First-principles data

formula; system; functional; remark; result
the aqueous cleavage of the Si-C bond of SiF3-CH2SiH3 (a cluster model of SiC or SiCO) by OH⁻ with N(CH3)4⁺; 3 further explicit waters, etchant at 1 mol/L, its parts already together, associative path; LC-ωPBE-D3(BJ)/SMD//B3LYP-D4; "this method missed its lab check; no saddle was found, so a constrained structure stands in for it"; Gibbs energy of the first transition state relative to the separated reactants (Si-O forms and H transfer, 25 °C) 33.8 kJ/mol
amorphous oxide of In and Zn in the atomic ratio 1:2; "Zn atom (bonded to 4 O; 3.46 Å from the defect) at an O vacancy (charge +2; the missing O was bonded to 4 Zn; nearest metals Zn at 2.0 Å, Zn at 2.1 Å, Zn at 2.3 Å, Zn at 2.5 Å and Zn at 3.5 Å)"; r²SCAN; "such values missed their lab check; a learned potential made the glass; includes a lasting rearrangement of the glass"; "quadrupole coupling C_Q of ⁶⁷Zn -23.2 MHz; field-gradient asymmetry η 0.26"
gas-phase silylation Cu(iPr-amd) + Si2Cl6 → Cu(SiCl3) + SiCl3N(C(CH3)(NCH(CH3)2))(CH(CH3)2); iPr-amd: N,N'-diisopropylacetamidinate; ωB97X-D3(BJ); -; "activation entropy at 298 K and 1 bar (from separated reactants, singlet path) -208.4 J/(mol K); zero-point contribution to the activation enthalpy (from separated reactants, singlet path) 7.1 kJ/mol"
InGaZnO4 quenched into the amorphous state at 3 K ps⁻¹; "In atom (neighbours O at 2.07, 2.16, 2.23 and 2.24 Å; nearest metal In at 3.17 Å; 1.92 Å from the defect) with the most spin in its sphere at an O vacancy holding one H (charge 0; as H on metal; the missing O was bonded to 2 In and 1 Zn; nearest metals In at 1.9 Å, In at 2.1 Å, Zn at 2.1 Å, Ga at 3.3 Å and Zn at 3.4 Å)"; HSE06 on r2SCAN geometries; "a learned potential made the glass; it may ionize in a larger cell; this form is never the stable one in HSE06"; "net s spin on the atom (in its PAW sphere) 0.132 electrons; net p spin on the atom (in its PAW sphere) 0.051 electrons; net d spin on the atom (in its PAW sphere) 0.005 electrons"